Simulation summary

With optB86b-vdW, we obtain for Sc$_{2}$Mn$_{2}$NiRh$_{3}$ in Fmmm, no. 69 (remark: doubtful: it includes the strain energy of another functional's geometry) an energy of mixing from ScMnRh2 and ScMnNi2 in the P4/mmm structure of 1.700 meV/atom.